{"formula": "RhCoF6", "sg": "R-3", "xc": "r²SCAN-L", "net magnetic moment μ [μB/atom]": 0.50}
{"formula": "CoZn3N", "sg": "P4/mmm", "xc": "LDA (VWN)", "net magnetic moment μ [μB/atom]": 0.09}